Computed values

Q: What does harmonic transition-state theory on rev-vdW-DF2 give for the reaction CH3CH2OH* → CH3CHOH* + H* on Rh(111) precovered with 6.0 Cl per nm² (1.01 nm² cell) (remark: this method missed its lab check on clean surfaces' barriers; any barrier to entering the layer is left out)?
A: The log10 of the reactive sticking coefficient at 300 °C, neglecting site blocking by the layer is -3.5.